Calculated properties

A Zn atom (bonded to 4 O at 1.92 to 2.03 Å) in amorphous Ga-Zn oxide (Ga:Zn = 1:1) (defect-free, quenched sample 6) was studied in r²SCAN (remark: such values missed their lab check; a learned potential made the glass), where its ⁶⁷Zn quadrupole coupling constant (C_Q) equals 24.6 MHz and its η (EFG) equals 0.19.

A Zn atom (bonded to 5 O at 2.04 to 2.12 Å) in amorphous indium zinc oxide with an atomic In:Zn ratio of 1:3 (melt-quench model no. 7, without defects) was studied in HSE06 on r2SCAN geometries (remark: such values missed their lab check; a learned potential made the glass), where its ⁶⁷Zn quadrupole coupling constant (C_Q) equals 11.5 MHz.

Within HSE06 on r2SCAN geometries, a Zn atom (bonded to 4 O; 3.02 Å from the defect) at an O vacancy holding two H (charge +2; as one H on metal and a hydroxyl; the missing O was bonded to 4 Zn; nearest metals Zn at 1.9 Å, Zn at 2.0 Å, Zn at 2.4 Å, Zn at 2.7 Å and Zn at 3.5 Å) in amorphous gallium zinc oxide with an atomic Ga:Zn ratio of 1:5 (remark: such values missed their lab check; a learned potential made the glass) is found to have a ⁶⁷Zn quadrupole coupling constant (C_Q) of 17.7 MHz.

A Zn atom (bonded to 3 O; to 4 O without the defect; 1.87 Å from the defect) at an O vacancy holding one H (charge -1; as H on metal; the missing O was bonded to 1 In and 3 Zn; nearest metals Zn at 1.6 Å, Zn at 1.9 Å, In at 2.1 Å, Zn at 2.5 Å and Zn at 3.1 Å) in amorphous indium zinc oxide with an atomic In:Zn ratio of 1:5 was studied in HSE06 on r2SCAN geometries (remark: such values missed their lab check; a learned potential made the glass; it may ionize in a larger cell; metals trap two of the electrons, and in HSE06 such forms are almost never as stable as charge +1; the sign means little, as η is near 1), where its ⁶⁷Zn quadrupole coupling constant (C_Q) equals -26.0 MHz.

Within r²SCAN, a Zn atom (bonded to 3 O; to 4 O without the defect; 2.22 Å from the defect) at an O vacancy (charge 0; the missing O was bonded to 4 Zn; nearest metals Zn at 1.5 Å, Zn at 1.6 Å, Zn at 1.9 Å, Zn at 2.2 Å and Zn at 3.1 Å) in amorphous gallium zinc oxide with an atomic Ga:Zn ratio of 1:2 (remark: such values missed their lab check; a learned potential made the glass) is found to have a ⁶⁷Zn quadrupole coupling constant (C_Q) of 37.0 MHz and a η (EFG) of 0.69.